[r²SCAN] Sc5ZrN4 (C2/m, monoclinic): equilibrium crystal shape (ECS) elongation = 1.01, flatness of the minimum-surface-energy crystal shape = 1.094, relative area of the most exposed facet family in the Wulff construction = 62 %, mean specific surface energy of the Wulff polyhedron = 1.32 J m⁻², formation energy of a 5 nm nanoparticle = -1.534 eV/atom, sphericity (Wulff construction) = 0.82
[r2SCAN+rVV10] Ca6Pb5 (Immm, orthorhombic): equilibrium crystal shape (ECS) elongation = 1.03, flatness of the minimum-surface-energy crystal shape = 1.029, relative area of the most exposed facet family in the Wulff construction = 35 %, mean specific surface energy of the Wulff polyhedron = 0.67 J m⁻², formation energy of a 5 nm nanoparticle = -0.463 eV/atom, sphericity (Wulff construction) = 0.95
[r2SCAN+rVV10] Au2Sn3 (P63/mmc): equilibrium crystal shape (ECS) elongation = 1.11, flatness of the minimum-surface-energy crystal shape = 1, mean specific surface energy of the Wulff polyhedron = 0.701 J m⁻², formation energy of a 5 nm nanoparticle = 0.037 eV/atom, sphericity (Wulff construction) = 0.97
[r2SCAN+rVV10] Sr3Bi2O (Cmcm, orthorhombic): equilibrium crystal shape (ECS) elongation = 1.02, flatness of the minimum-surface-energy crystal shape = 1.19, relative area of the most exposed facet family in the Wulff construction = 21 %, mean specific surface energy of the Wulff polyhedron = 0.665 J m⁻², formation energy of a 5 nm nanoparticle = -1.505 eV/atom, sphericity (Wulff construction) = 0.95
[r2SCAN+rVV10] BaLa2PtO5 (P4/mbm): equilibrium crystal shape (ECS) elongation = 1, flatness of the minimum-surface-energy crystal shape = 1.036, mean specific surface energy of the Wulff polyhedron = 1.46 J m⁻², formation energy of a 5 nm nanoparticle = -2.780 eV/atom
[r²SCAN] Li7TaO6 (R3) (remark: with most of the surface rearranged): equilibrium crystal shape (ECS) elongation = 1
[r2SCAN+rVV10] Mn4FeGa (C2/m, monoclinic): equilibrium crystal shape (ECS) elongation = 1.05, flatness of the minimum-surface-energy crystal shape = 1.01, mean specific surface energy of the Wulff polyhedron = 2.083 J m⁻², formation energy of a 5 nm nanoparticle = 0.091 eV/atom, sphericity (Wulff construction) = 0.95
[r²SCAN] Y4In2O (I4/mmm): equilibrium crystal shape (ECS) elongation = 1, flatness of the minimum-surface-energy crystal shape = 1.32, relative area of the most exposed facet family in the Wulff construction = 32 %, mean specific surface energy of the Wulff polyhedron = 0.99 J m⁻², formation energy of a 5 nm nanoparticle = -1.093 eV/atom, sphericity (Wulff construction) = 0.92
[r²SCAN] ThIrP (I4_1md, tetragonal): equilibrium crystal shape (ECS) elongation = 1.14, flatness of the minimum-surface-energy crystal shape = 1, relative area of the most exposed facet family in the Wulff construction = 65 %, mean specific surface energy of the Wulff polyhedron = 1.364 J m⁻², formation energy of a 5 nm nanoparticle = -1.180 eV/atom, sphericity (Wulff construction) = 0.92
[r²SCAN] KCaFe4P4 (P4/mmm, tetragonal): equilibrium crystal shape (ECS) elongation = 1, flatness of the minimum-surface-energy crystal shape = 2.68, relative area of the most exposed facet family in the Wulff construction = 41 %, mean specific surface energy of the Wulff polyhedron = 0.709 J m⁻², formation energy of a 5 nm nanoparticle = -0.498 eV/atom, sphericity (Wulff construction) = 0.80
[r²SCAN] Hf2Nb3Si4 (P2_1/c, monoclinic): equilibrium crystal shape (ECS) elongation = 1.01, flatness of the minimum-surface-energy crystal shape = 1.11, relative area of the most exposed facet family in the Wulff construction = 18 %, mean specific surface energy of the Wulff polyhedron = 2.232 J m⁻², formation energy of a 5 nm nanoparticle = -0.576 eV/atom, sphericity (Wulff construction) = 0.95
[r²SCAN] HfAu9 (C2/m, monoclinic): equilibrium crystal shape (ECS) elongation = 1.01, flatness of the minimum-surface-energy crystal shape = 1.09, mean specific surface energy of the Wulff polyhedron = 1.06 J m⁻², formation energy of a 5 nm nanoparticle = -0.047 eV/atom, sphericity (Wulff construction) = 0.94
[r2SCAN+rVV10] Cu2ZnSnSe4 (I-42m): equilibrium crystal shape (ECS) elongation = 1, flatness of the minimum-surface-energy crystal shape = 1.24, relative area of the most exposed facet family in the Wulff construction = 27 %, mean specific surface energy of the Wulff polyhedron = 0.57 J m⁻², formation energy of a 5 nm nanoparticle = -0.355 eV/atom, sphericity (Wulff construction) = 0.95
[r²SCAN] MnFe3Si4 (R3): equilibrium crystal shape (ECS) elongation = 1, flatness of the minimum-surface-energy crystal shape = 1.01, mean specific surface energy of the Wulff polyhedron = 1.969 J m⁻², formation energy of a 5 nm nanoparticle = -0.113 eV/atom, sphericity (Wulff construction) = 0.96
[r2SCAN+rVV10] LaCoGe3 (I4mm, tetragonal): equilibrium crystal shape (ECS) elongation = 1.15, flatness of the minimum-surface-energy crystal shape = 1, relative area of the most exposed facet family in the Wulff construction = 39 %, mean specific surface energy of the Wulff polyhedron = 1.358 J m⁻², formation energy of a 5 nm nanoparticle = -0.403 eV/atom, sphericity (Wulff construction) = 0.96
[r2SCAN+rVV10] InSnTe2 (R-3m): equilibrium crystal shape (ECS) elongation = 1, flatness of the minimum-surface-energy crystal shape = 1.044, mean specific surface energy of the Wulff polyhedron = 0.38 J m⁻², formation energy of a 5 nm nanoparticle = -0.230 eV/atom, sphericity (Wulff construction) = 0.96
[r²SCAN] BiTa3O9 (P2_1/m, monoclinic): equilibrium crystal shape (ECS) elongation = 1.03, flatness of the minimum-surface-energy crystal shape = 1.29, relative area of the most exposed facet family in the Wulff construction = 32 %, mean specific surface energy of the Wulff polyhedron = 0.92 J m⁻², formation energy of a 5 nm nanoparticle = -2.679 eV/atom, sphericity (Wulff construction) = 0.89
[r²SCAN] La2Ni2Rh (Immm, orthorhombic): equilibrium crystal shape (ECS) elongation = 1.01, flatness of the minimum-surface-energy crystal shape = 1.116, relative area of the most exposed facet family in the Wulff construction = 36 %, mean specific surface energy of the Wulff polyhedron = 1.08 J m⁻², formation energy of a 5 nm nanoparticle = -0.276 eV/atom, sphericity (Wulff construction) = 0.96
[r²SCAN] Zr5O2N5 (C2/m, monoclinic): equilibrium crystal shape (ECS) elongation = 1.01, flatness of the minimum-surface-energy crystal shape = 1.229, relative area of the most exposed facet family in the Wulff construction = 23 %, mean specific surface energy of the Wulff polyhedron = 1.58 J m⁻², formation energy of a 5 nm nanoparticle = -2.116 eV/atom, sphericity (Wulff construction) = 0.91
[r2SCAN+rVV10] DyPt2In (P6_3/mmc, hexagonal): equilibrium crystal shape (ECS) elongation = 1, flatness of the minimum-surface-energy crystal shape = 1.08, relative area of the most exposed facet family in the Wulff construction = 29 %, mean specific surface energy of the Wulff polyhedron = 1.58 J m⁻², formation energy of a 5 nm nanoparticle = -0.846 eV/atom, sphericity (Wulff construction) = 0.97
[r2SCAN+rVV10] Ba2In5As5 (Pnma): equilibrium crystal shape (ECS) elongation = 1.12, flatness of the minimum-surface-energy crystal shape = 1.02, relative area of the most exposed facet family in the Wulff construction = 39 %, mean specific surface energy of the Wulff polyhedron = 0.651 J m⁻², formation energy of a 5 nm nanoparticle = -0.586 eV/atom, sphericity (Wulff construction) = 0.92
[r²SCAN] Sc2N (R-3m): equilibrium crystal shape (ECS) elongation = 1, flatness of the minimum-surface-energy crystal shape = 1.11, mean specific surface energy of the Wulff polyhedron = 1.36 J m⁻², formation energy of a 5 nm nanoparticle = -1.229 eV/atom
[r2SCAN+rVV10] MgZr4N5 (I4/m): equilibrium crystal shape (ECS) elongation = 1.01, flatness of the minimum-surface-energy crystal shape = 1, mean specific surface energy of the Wulff polyhedron = 1.82 J m⁻², formation energy of a 5 nm nanoparticle = -1.705 eV/atom, sphericity (Wulff construction) = 0.81
[r²SCAN] Hf4C3N (R-3m, rhombohedral): equilibrium crystal shape (ECS) elongation = 1, flatness of the minimum-surface-energy crystal shape = 1, relative area of the most exposed facet family in the Wulff construction = 98 %, mean specific surface energy of the Wulff polyhedron = 1.814 J m⁻², formation energy of a 5 nm nanoparticle = -1.134 eV/atom, sphericity (Wulff construction) = 0.81
[r²SCAN] BaLa2ZnO5 (I4/mcm, tetragonal): equilibrium crystal shape (ECS) elongation = 1, flatness of the minimum-surface-energy crystal shape = 1.046, relative area of the most exposed facet family in the Wulff construction = 29 %, mean specific surface energy of the Wulff polyhedron = 1.00 J m⁻², formation energy of a 5 nm nanoparticle = -2.949 eV/atom, sphericity (Wulff construction) = 0.96
[r2SCAN+D4] alpha-zirconium molybdate: equilibrium crystal shape (ECS) elongation = 1, flatness of the minimum-surface-energy crystal shape = 3.07, relative area of the most exposed facet family in the Wulff construction = 49 %, mean specific surface energy of the Wulff polyhedron = 0.40 J m⁻², formation energy of a 5 nm nanoparticle = -2.490 eV/atom, sphericity (Wulff construction) = 0.72
[r2SCAN+rVV10] Pb8Te (I4/mmm, tetragonal): equilibrium crystal shape (ECS) elongation = 1.05, flatness of the minimum-surface-energy crystal shape = 1, mean specific surface energy of the Wulff polyhedron = 0.44 J m⁻², formation energy of a 5 nm nanoparticle = 0.091 eV/atom, sphericity (Wulff construction) = 0.98, {001} Wulff area fraction = 1.2 %
[r²SCAN] VW3 (Fm-3m): equilibrium crystal shape (ECS) elongation = 1, flatness of the minimum-surface-energy crystal shape = 1, relative area of the most exposed facet family in the Wulff construction = 54 %, mean specific surface energy of the Wulff polyhedron = 3.60 J m⁻², formation energy of a 5 nm nanoparticle = 0.333 eV/atom, sphericity (Wulff construction) = 0.97
[r²SCAN] Nb4GeC3 (P6_3/mmc, hexagonal): equilibrium crystal shape (ECS) elongation = 1.07, flatness of the minimum-surface-energy crystal shape = 1, relative area of the most exposed facet family in the Wulff construction = 32.1 %, mean specific surface energy of the Wulff polyhedron = 2.10 J m⁻², formation energy of a 5 nm nanoparticle = -0.402 eV/atom, sphericity (Wulff construction) = 0.95
[r²SCAN] Y4CoGa3 (Pmm2, orthorhombic): equilibrium crystal shape (ECS) elongation = 1.06, flatness of the minimum-surface-energy crystal shape = 1.26, relative area of the most exposed facet family in the Wulff construction = 41 %, mean specific surface energy of the Wulff polyhedron = 1.08 J m⁻², formation energy of a 5 nm nanoparticle = -0.336 eV/atom, sphericity (Wulff construction) = 0.90
[r2SCAN+rVV10] Hf7SiO16 (P1, triclinic): equilibrium crystal shape (ECS) elongation = 1.08, flatness of the minimum-surface-energy crystal shape = 1.03, relative area of the most exposed facet family in the Wulff construction = 20 %, sphericity (Wulff construction) = 0.915
[r2SCAN+rVV10] zinc rhodium oxide spinel: equilibrium crystal shape (ECS) elongation = 1, flatness of the minimum-surface-energy crystal shape = 1, mean specific surface energy of the Wulff polyhedron = 2.069 J m⁻², formation energy of a 5 nm nanoparticle = -1.002 eV/atom